{"formula": "Sc2Mn3Fe", "sg": "Cmcm", "xc": "r2SCAN", "E_form [eV/atom]": -0.1}
{"formula": "WOs", "sg": "Pmma", "case": "no spin", "xc": "PBE", "E_form [eV/atom]": 0.1}
{"formula": "YMn2H4", "sg": "I4_1/a", "xc": "r2SCAN", "E_form [eV/atom]": -0.3}
{"formula": "dibarium magnesium disilicate (Ba2MgSi2O7)", "sg": "C2/c", "xc": "HSE06", "E_form [eV/atom]": -3.1}